{"formula": "Ag(100)/BeO₂H₂(011), fit 3", "xc": "r²SCAN+rVV10", "remark": "this method failed a lab check: work of separation", "work of separation [J/m^2]": 0.465}
{"formula": "PtTe(0001)/NiSi(001)", "xc": "r²SCAN+rVV10", "work of separation [J/m^2]": 1.14, "minimum interfacial distance [Å]": 2.57, "contact potential across the interface [eV]": 0.124}
{"formula": "NdScO₃(100)/cubic La₂O₃(110)", "xc": "r²SCAN+rVV10", "work of separation [J/m^2]": 1.74, "minimum interfacial distance [Å]": 2.10, "interface dipole barrier [eV]": 1.65}
{"formula": "TeO₂(101)/CaSb₂O₆(11-20)", "xc": "r²SCAN+rVV10", "work of separation [J/m^2]": 1.29, "minimum interfacial distance [Å]": 1.98, "interface dipole barrier [eV]": -0.590}
{"formula": "Nb₄N₅(001)/RuGe(100)", "xc": "r²SCAN+rVV10", "remark": "this method failed a lab check: work of separation", "work of separation [J/m^2]": 2.04}
{"formula": "Co₂Si(001)/ZnTe(110)", "xc": "r²SCAN+rVV10", "remark": "this method failed a lab check: work of separation", "work of separation [J/m^2]": 1.68}
{"formula": "Ru(10-10)/CoAl(110)", "xc": "r²SCAN+rVV10", "work of separation [J/m^2]": 4.60, "minimum interfacial distance [Å]": 2.34, "contact potential across the interface [eV]": -0.145}
{"formula": "Hf₅Te₄(110)/CaGa₄O₇(110)", "xc": "r²SCAN+rVV10", "remark": "this method failed a lab check: work of separation", "work of separation [J/m^2]": 1.63}
{"formula": "P63/mmc Sr(10-11) on I4/mmm K2MgH4(001)", "xc": "r²SCAN+rVV10", "remark": "this method failed a lab check: work of separation", "work of separation [J/m^2]": 0.278}
{"formula": "Er₂O₂Se(0001)/RbTbSe₂(11-20), fit 4", "xc": "r²SCAN+rVV10", "work of separation [J/m^2]": 0.566, "minimum interfacial distance [Å]": 2.36, "interface dipole barrier [eV]": 0.131}
{"formula": "Ag(100)/Cu₂ZnGeTe₄(100), fit 3", "xc": "r²SCAN+rVV10", "remark": "this method failed a lab check: work of separation", "work of separation [J/m^2]": 1.07}
{"formula": "CoSi₂(111)/AlGaAs₂(112) [zincblende (110)]", "xc": "r²SCAN+rVV10", "remark": "this method failed a lab check: work of separation", "work of separation [J/m^2]": 1.55}
{"formula": "CoSi₂(111)/MgGeP₂(110)", "xc": "r²SCAN+rVV10", "remark": "this method failed a lab check: work of separation", "work of separation [J/m^2]": 1.60}
{"formula": "Ca(111)/Al₅C₃N(0001)", "xc": "r²SCAN+rVV10", "remark": "this method failed a lab check: work of separation", "work of separation [J/m^2]": 0.694}
{"formula": "ScAlN₂(110) [wurtzite (10-10)]/CuInSe₂(110)", "xc": "r²SCAN+rVV10", "work of separation [J/m^2]": 1.29, "minimum interfacial distance [Å]": 1.86, "interface dipole barrier [eV]": -1.41}
{"formula": "I4/mmm ZrH2(112) on Fm-3m Cu(100), fit 4", "xc": "r²SCAN+rVV10", "work of separation [J/m^2]": 2.23, "minimum interfacial distance [Å]": 1.86, "contact potential across the interface [eV]": -1.43}
{"formula": "DyNiSb(110)/CuInS₂(110)", "xc": "r²SCAN+rVV10", "work of separation [J/m^2]": 1.44, "minimum interfacial distance [Å]": 2.29, "interface dipole barrier [eV]": -1.19}
{"formula": "K₂HgO₂(110)/TiO₂(101) [P4₂/mnm], fit 2", "xc": "r²SCAN+rVV10", "work of separation [J/m^2]": 1.11, "minimum interfacial distance [Å]": 1.90, "interface dipole barrier [eV]": -2.45}
{"formula": "P6/mmm MgB2(10-10) on P-3m1 SnSe2(0001)", "xc": "r²SCAN+rVV10", "remark": "this method failed a lab check: work of separation", "work of separation [J/m^2]": 1.86}
{"formula": "Nb₃B₄(001)/Al(111), fit 2", "xc": "r²SCAN+rVV10", "work of separation [J/m^2]": 3.62, "minimum interfacial distance [Å]": 2.51, "contact potential across the interface [eV]": 0.0242}
{"formula": "bilayer MgBr2", "xc": "r²SCAN+rVV10", "work of separation [J/m^2]": 0.176, "k_s [GPa/nm]": 9.08, "van der Waals gap (nucleus to nucleus) [Å]": 3.28}
{"formula": "KPrO₂(10-14)/CaTiO₃(001)", "xc": "r²SCAN+rVV10", "work of separation [J/m^2]": 0.751, "minimum interfacial distance [Å]": 1.86, "interface dipole barrier [eV]": -2.08}
{"formula": "P-3m1 Pd3P2S8(0001) on P63/mmc MoSe2(0001)", "xc": "r²SCAN+rVV10", "work of separation [J/m^2]": 0.128, "minimum interfacial distance [Å]": 3.58, "interface dipole barrier [eV]": -0.0289}
{"formula": "R-3m BaGeF6(10-10) on I222 Ag2BaSnS4(001)", "xc": "r²SCAN+rVV10", "work of separation [J/m^2]": 0.489, "minimum interfacial distance [Å]": 2.71, "interface dipole barrier [eV]": -0.334}
{"formula": "Ti₅Si₃(10-10)/YAg(110)", "xc": "r²SCAN+rVV10", "work of separation [J/m^2]": 3.04, "minimum interfacial distance [Å]": 2.63, "contact potential across the interface [eV]": 0.506}
{"formula": "FeCo(110)/WSe₂(0001)", "xc": "r²SCAN+rVV10", "remark": "this method failed a lab check: work of separation", "work of separation [J/m^2]": 0.970}
{"formula": "I4/mcm W5Si3(110) on I222 Ag2BaSnS4(001)", "xc": "r²SCAN+rVV10", "remark": "this method failed a lab check: work of separation", "work of separation [J/m^2]": 1.99}
{"formula": "VB(010)/WC(10-10), fit 3", "xc": "r²SCAN+rVV10", "work of separation [J/m^2]": 5.37, "minimum interfacial distance [Å]": 1.79, "contact potential across the interface [eV]": -1.66}
{"formula": "HfIr₃(111)/MgTiO₃(01-12)", "xc": "r²SCAN+rVV10", "remark": "this method failed a lab check: work of separation", "work of separation [J/m^2]": 2.20}
{"formula": "Ag(100)/Rb₂HgO₂(001)", "xc": "r²SCAN+rVV10", "remark": "this method failed a lab check: work of separation", "work of separation [J/m^2]": 0.311}
{"formula": "ZrSi(010)/TiC(100)", "xc": "r²SCAN+rVV10", "work of separation [J/m^2]": 2.27, "minimum interfacial distance [Å]": 1.90, "contact potential across the interface [eV]": -0.0722}
{"formula": "Pm-3m KMgH3(110) on P42/mnm SnO2(110), fit 2", "xc": "r²SCAN+rVV10", "work of separation [J/m^2]": 1.84, "minimum interfacial distance [Å]": 1.71, "interface dipole barrier [eV]": -1.47}